DFT-LDA gives monoclinic InGa4AlSb6 (Pm) an energy of mixing from In5AlSb6 and Ga5AlSb6 in the Pm structure of 8.300 meV/atom.